First-principles data

Sc4GeSbSe2 [P2/m] was studied in r²SCAN, where its bulk modulus B equals 78 GPa.